| Crystal | Space group | Functional | Orbital-resolved DOS at EF for Ti 3d (eV⁻¹ per Ti atom) | Orbital-resolved DOS at EF for Al 3p (eV⁻¹ per Al atom) |
|---|---|---|---|---|
| Mg3Ti2Al18 | Fd-3m, cubic | DFT (r2SCAN) | 0.72 | 0.21 |